- lone Mn adatom on a suspended h-BN sheet, one layer thick, with a tetravacancy of one N and its three neighbours, its 6 edge atoms each saturated with one H: rev-vdW-DF2 on r2SCAN+rVV10 geometries (remark: the same calculation in r2SCAN+rVV10 missed its lab check) binding energy (at its deepest site, against the free atom, positive if bound) 0.22 eV, energy relative to the free atom (at the transition state for passing through) 0.84 eV, energy relative to an adatom on the pristine sheet (at its deepest site) -0.06 eV, energy relative to an adatom on the pristine sheet (at the transition state for passing through) 1.00 eV
- (10-10)-oriented GaN whose outermost Ga atoms each carry one NH2 and whose outermost N atoms each carry one H, surface N atom (bonded to 2 H and Ga, and to Hf of the adsorbate; 0.1 Å above the adsorbate-free surface's top heavy atom) beside the adsorbed product of the step N-H* + HfCl4 → N-HfCl3* + HCl, coverage 1.01 per nm²: HSE06 ΔSCF on r2SCAN+rVV10 geometries (remark: its lab check passed, but had no case like this; the product may have lower forms) core-level N 1s binding energy (from the vacuum level of the adsorbate-free surface, calibrated to one measured line) 403.09 eV, core-level N 1s binding-energy shift (relative to the substrate's own line) 1.91 eV
- amorphous organosilicate dielectric (SiCOH) containing one -CH3 group per silicon atom (simulated as Si22C22O33H66), one He atom: r2SCAN on r2SCAN+rVV10 geometries (remark: not checked against measurements; the glass is a bond-switching model; in some cells the top is approximate, as no saddle converged) barrier to permeation (highest point of the easiest path through the glass, relative to the free gas, median over 5 cells) 0.23 eV, barrier to diffusion (highest point of the easiest path through the glass, relative to the lowest site, median over 5 cells) 0.23 eV
- reaction XeF2⁺(g) → XeF⁺(g) + F(g): ωB97M-V//ωB97X-D3(BJ) (remark: not checked against measurements) dissociation energy at 0 K 0.44 eV
- amorphous Si3N4 with 4.3 NH2 and 4.3 NH per nm², tetrakis(dimethylamido)titanium adsorbed on a full inhibitor layer of acetylacetone (enol) (bound by Hacac + NH2* → C5H7O2* + NH3; 3.4 per nm²), 1.16 nm² cell: transition-state theory on r2SCAN+rVV10 (remark: not checked against measurements; one patch of a glass that a learned potential made; the slab has a lower form; with estimated vibrations) Arrhenius activation energy of molecular desorption (250 °C) 0.62 eV, log10 of the prefactor of molecular desorption in s⁻¹ (250 °C) 18.8, log10 of the rate constant of molecular desorption in s⁻¹ (150 °C) 11.5, log10 of the rate constant of molecular desorption in s⁻¹ (250 °C) 12.9
- HI adsorbed on Al-terminated Al3Ti(110): optB88-vdW//rev-vdW-DF2 (remark: the same calculation in rev-vdW-DF2 missed its lab check; some starts fell apart, so it may be short-lived) adsorption energy (negative if bound) -0.34 eV
- aqueous complex formation ([Mn(H2O)6]^2+ + HO2^- = [Mn(HO2)(H2O)5]^+ + H2O), ligand, in any protonation state: peroxide: ωB97M-V/SMD//B3LYP-D4 with no outer waters (remark: this method missed its lab check; the method's mean absolute error on like measurements is 8.1 log units) log10 of the binding constant at 25 °C 9.2, standard Gibbs energy of reaction at 25 °C -52.6 kJ/mol
- NH3-mediated Si–O bond scission in the SiO2 model cluster SiF3-OSiH3 in water, 3 further explicit waters, etchant at 1 mol/L, associative path: DLPNO-CCSD(T)/CBS//B3LYP-D4 plus ωB97M-V/SMD solvation (remark: this method missed its lab check; the change with temperature is unreliable) log10 of the Eyring rate per bond in s⁻¹ (80 °C, 1 mol/L of etchant) 2.0
- gas-phase reaction V(OiPr)4 → V(OH)(OiPr)3 + propene: transition-state theory on ωB97M(2)//PBE0-D3(BJ) (remark: not checked against measurements) log10 of the high-pressure rate constant in s⁻¹ (200 °C) -13.4, log10 of the high-pressure rate constant in s⁻¹ (300 °C) -8.6, log10 of the high-pressure rate constant in s⁻¹ (400 °C) -5.2
- wurtzite AlN co-doped with Mg (16.7% of cation sites) and Hf (16.7% of cation sites), (0001) film at -2% biaxial strain, one quasi-random Al32Mg8Hf8N48 cell: DFT-PBEsol (remark: the same calculation in r2SCAN+rVV10 missed its lab check) optical permittivity perpendicular to c 5.20, optical permittivity along c 5.49
- Mo self-diffusion along the coincidence interface of Mo(110) with Ta-terminated WC-type TaN(0001), matched at 15:14 surface cells, rotated by 0.4°, TaN strained by 1.4% and -0.7%: DFT-PBEsol (remark: the same calculation in r2SCAN missed its lab check; an idealized interface; metastable, as the host can rebuild around the defect) activation energy in the easiest direction minus the bulk's -0.37 eV
- L12 Pt3Sn, r2SCAN structure: LAK + Boltzmann transport with a constant relaxation time (remark: the same calculation in r2SCAN missed its lab check on Hall coefficients for a constant mean free path; the lattice has imaginary phonons at 295 K in one or more functionals; the mean Hall coefficient's sign depends on the scattering that is assumed) ordinary weak-field Hall coefficient at 295 K (negative if electron-like) -6.69 ×10⁻¹⁰ m³/C
- acid hydrolysis of the Si–N bond in the SiCN cluster model Si(NH2)3-N(CH3)2 by aqueous H3O⁺, 3 further explicit waters, etchant at 1 mol/L, associative path: ωB97M-V/SMD//B3LYP-D4 (remark: this method missed its lab check) electronic energy of the product complex relative to the separated reactants -230.2 kJ/mol
- N on O's site in amorphous In-Ga-Zn oxide (In:Ga:Zn = 1:1:2), at an O site originally bonded to Zn at 1.98 Å, In at 2.11 Å, Zn at 2.13 Å, In at 2.21 Å: DD-PBE0 (remark: a learned potential made the glass; not checked against measurements, and a related check on crystals missed; a single hole may be bound too weakly; one site in one model) effective correlation energy U -0.29 eV
- gas-phase dissociation SiMe2(OMe)2 → SiMe(OMe)2 + CH3: r2SCAN-D4//ωB97X-D3(BJ) (remark: not checked against measurements) bond dissociation energy at 0 K 3.75 eV
- (101)-oriented alpha-cristobalite SiO2 with 4.9 Q3 Si-OH surface sites per nm², band of the bend of OH bonded to Si (the lower in wavenumber of 2 such; one mode per cell) at the reacting site after the step O-HfCl3* + H2O → O-HfCl2(OH)* + HCl (earlier: HfCl4 binds at O-H and loses Cl as HCl), 1.6 nm² cell: DFT-PBEsol (remark: not checked against measurements; the product may have lower forms; less sure, as it couples to atoms that were held; rough, from few k-points) infrared intensity (per cell, summed over both in-plane directions) 40 km/mol